DFT results

compound & system & method & mean bond length from Fe to the ligand's carbonyl O [Å] & mean bond length from Fe to hydroxide [Å] & mean bond length from Fe to water [Å] & number of hydrogen bonds donated to the outer waters & number of hydrogen bonds accepted from the outer waters \\
\hline
[Fe(C$_{5}$H$_{7}$O$_{2}$)(OH)(H$_{2}$O)$_{3}$] in water & octahedral, quintet, ligand bound by 2 carbonyl O; ligand, in any protonation state: acetylacetonate & B3LYP-D4/C-PCM with 12 explicit outer waters & 2.088 & 2.007 & 2.265 & 6 & 6 \\